{"formula": "monoclinic Ge5P12Se5", "sg": "Pm", "xc": "vdW-DF-cx", "magnetic moment [μ_B/atom]": 0.00}
{"formula": "Be2TiO4", "sg": "Cmce", "xc": "r²SCAN", "bulk modulus B [GPa]": 226}